Calculated properties

ZrOsH₆ in F4̄3m, cubic by r2SCAN meta-GGA -> formation energy per atom -0.35 eV per atom
Cs₂Te₂O₅ in Imm2, orthorhombic by r2SCAN meta-GGA -> formation energy per atom -1.44 eV per atom
CaZn₂Se₃ in Cmc2₁, orthorhombic by DFT (PBE) -> formation energy per atom -1.05 eV per atom
Bi₂CdGeO₆ in Cc, monoclinic by HSE06 hybrid DFT -> mean atomic volume 15.5 A^3/atom
HAsO2 in Pc by r2SCAN meta-GGA -> formation energy per atom -1.15 eV per atom
La₂ScBi₃Te₂ in I4/mmm, tetragonal by r2SCAN meta-GGA -> theoretical energy gap 0.00 eV
Ra2SrBr6 in Immm by DD-r2SCANH with spin-orbit coupling -> theoretical energy gap 6.84 eV
Lu2RuZn in P4/mmm by PBEsol with the coupling to phonons -> linear specific heat coefficient 7.67 mJ/(mol K²)
BaBiI in P4/nmm, tetragonal by r2SCAN meta-GGA -> theoretical energy gap 0.00 eV
CaSi₂H₄I₂ in P3m1, trigonal by rev-vdW-DF2 -> density ρ 2.83 g/cc, ΔE vs. competing phases 79 meV atom⁻¹
columbite-type stannic oxide by r2SCAN+rVV10 -> density ρ 7.08 g/cc, ΔE vs. competing phases 14 meV atom⁻¹, E_coh per atom 4.99 eV per atom [experiment: SnO2 (P42/mnm): cohesive energy = 1381.1 kJ/mol, or 4.7714 eV per atom (standard enthalpy of atomisation at 298 K); SnO2 (cassiterite, P42/mnm): density = 6.99 g/cm³ (pure material)]
Li2TlAlS4 in I-42m by r2SCAN+rVV10 -> magnetization M 0.00 μB/atom
rock-salt cuprous bromide by r2SCAN meta-GGA -> theoretical energy gap 0.63 eV [experiment: CuBr (cubic, F-43m): band gap = 2.94 eV (300 K, direct)]
Li₂Ca(SO₄)₂ in C2/c, monoclinic by r2SCAN meta-GGA -> mean atomic volume 11.9 A^3/atom
MgHgIn in Pnma, orthorhombic by r2SCAN meta-GGA -> magnetization M 0.00 μB/atom
SrPt2Ge2 in P4/nmm by r2SCAN+rVV10 -> density ρ 10.65 g/cc, ΔE vs. competing phases 9 meV atom⁻¹, E_coh per atom 5.31 eV per atom, N(EF) 0.42 per eV per atom
rhombohedral Sb2Te3 in R-3m by optB86b-vdW -> magnetization M 0.00 μB/atom
KNbWO₆ in Cm, monoclinic by r2SCAN meta-GGA -> mean atomic volume 14.1 A^3/atom
ScRh₃B₂ in R3̄m, rhombohedral by r2SCAN meta-GGA -> magnetization M 0.00 μB/atom
CaOsB in P4/nmm, tetragonal by DFT (PBEsol) -> formation energy per atom -0.18 eV per atom
CsZnSb(SO₄)₃ in P6₃, hexagonal by r2SCAN meta-GGA -> formation energy per atom -1.55 eV per atom
caesium trifluoride in R3̄m, rhombohedral by DD-RSH-CAM with spin-orbit coupling -> theoretical energy gap 6.64 eV
Sn₂SiS₄ in P2₁, monoclinic by r2SCAN+rVV10 -> theoretical energy gap 1.94 eV [experiment: Sn2SiS4 (monoclinic, P21/c): band gap = 2.0 eV]
AgScSe2 in P-421m by r2SCAN meta-GGA -> hole effective mass in the heaviest direction 0.61 m₀, separation ΔE between the top valence band and the next lower band at the hole band edge 0.63 eV, smallest splitting between the lowest and next conduction bands near the conduction band minimum 0.00 eV, smallest energy separation to the next band among states near the valence band maximum 0.54 eV